Simulation summary

Mg14AlBi(20-21) surface (No. 187) by r2SCAN -> γ_surf 0.65 J/m2